dipotassium telluride (Fm-3m) | rSCAN | electron band mass: 0.31 m0